First-principles data

the gas-phase ion-pair formation e⁻ + i-C3F7OCH3 → CH3OC(CF3)2⁺ + F⁻ + e⁻, parent molecule: heptafluoroisopropyl methyl ether by r²SCAN-D4//ωB97X-D3(BJ) (remark: not checked against measurements) → thermochemical threshold E_th(0 K) 9.50 eV
gas-phase ion-pair process e⁻ + AlF(NH2) → AlF⁺ + NH2⁻ + e⁻ by PBE0-D3(BJ)//ωB97X-D3(BJ) (remark: not checked against measurements) → thermochemical threshold E_th(0 K) 11.44 eV
I-atom loss on electron ionization of gaseous SbI3 (products: SbI2⁺ + I + 2 e⁻) by CCSD(T)//ωB97X-D3(BJ) (remark: not checked against measurements) → thermochemical threshold E_th(0 K) 9.72 eV
the gas-phase ion-pair formation e⁻ + SiH2ClBr → SiH2Br⁺ + Cl⁻ + e⁻ by CCSD(T)//ωB97X-D3(BJ) (remark: not checked against measurements) → thermochemical threshold E_th(0 K) 8.89 eV